vdW-DF2 predicts that Al6Ni6Pt2RuCo (space group Imm2) (remark: doubtful: it includes the strain energy of another functional's geometry) has a ΔHf of -0.45 eV atom⁻¹.
PET-MAD-S 1.6 (machine-learned potential) predicts that CdSr2Sb2 (space group Cmc21) has a ΔHf of -1.04 eV atom⁻¹.
r²SCAN+D3(BJ) predicts that a 2D sheet of SnTaS4 (space group P21/m) (1 layer) has a ΔHf of -0.83 eV atom⁻¹.
AM05 gives Ag3Pt2Sc2Hf (space group Amm2) (remark: doubtful: it includes the strain energy of another functional's geometry) a ΔHf of -0.63 eV atom⁻¹.
hybrid DFT (HSE06) predicts that ZnNi3Ta2 (space group P63/mmc) (remark: doubtful: it includes the strain energy of another functional's geometry) has a ΔHf of -0.09 eV atom⁻¹.
r²SCAN+rVV10 predicts that Pt4PdMn (space group C2/m) (remark: not the ground state) has a ΔHf of -0.30 eV atom⁻¹.
DFT (r2SCAN) gives NbTaGe4 (space group C2/m) a ΔHf of -0.20 eV atom⁻¹.
SevenNet-0 (machine-learned potential) gives Ta3V2Mo3 (space group Immm) a ΔHf of -0.16 eV atom⁻¹.
optB88-vdW predicts that Ca3Sn (space group P63/mmc) (remark: doubtful: it includes the strain energy of another functional's geometry) has a ΔHf of -0.48 eV atom⁻¹.
GAM gives TaTi4N4 (space group I4/m) (remark: doubtful: it includes the strain energy of another functional's geometry) a ΔHf of -0.89 eV atom⁻¹.
DFT (PBEsol) predicts that Hg3MgSeTe3 (space group R3m) has a ΔHf of -0.32 eV atom⁻¹.
DFT (PBEsol) predicts that Cu4Hg2PbGeS6Se2 (space group Cm) has a ΔHf of -0.25 eV atom⁻¹.
BEEF-vdW predicts that SrGeOSe2 (space group P212121) (remark: doubtful: it includes the strain energy of another functional's geometry) has a ΔHf of -1.48 eV atom⁻¹.
SCAN+rVV10 predicts that GeSiO4 (space group Pmmm) (remark: doubtful: it includes the strain energy of another functional's geometry) has a ΔHf of -2.43 eV atom⁻¹.
LAK gives Hg4Cd2Mg2Te3Se5 (space group I4mm) (remark: doubtful: it includes the strain energy of another functional's geometry) a ΔHf of -0.25 eV atom⁻¹.
DFT (r2SCAN) gives Cu2Ni3Ru2 (space group R-3m) a ΔHf of 0.15 eV atom⁻¹.